First-principles data

Within HSE06, LuRhO₃ in Pnma, No. 62 is found to have a calculated VBM–CBM gap of 2.78 eV. As measured, it has a band gap of 2.2 eV (perovskite, approximate).

Within r²SCAN+rVV10, BaSe2 in C2/c is found to have a net spin moment of 0.00 Bohr magnetons per atom.

Within an optimally tuned hybrid with spin-orbit coupling, Al₇Sb₂Te₈ in C2, No. 5 is found to have a calculated VBM–CBM gap of 2.77 eV.

InTaF₆ in P2/c, No. 13 was studied in HSE06, where its calculated smallest direct gap equals 4.67 eV.